{"formula": "CuAgInSn", "sg": "P3m1", "case": "+3% biaxial strain in the (10-10) plane", "xc": "DFT-r2SCAN", "density of states within about 0.2 eV of the Fermi level [states/eV per atom]": 0.359, "mean Fermi velocity [10⁵ m/s]": 9.719}
{"formula": "Ru₃Si", "sg": "Fm3̄m", "case": "lattice fixed to that of Fe₃Si", "xc": "DFT-PBE", "density of states within about 0.2 eV of the Fermi level [states/eV per atom]": 1.350, "mean Fermi velocity [10⁵ m/s]": 2.492}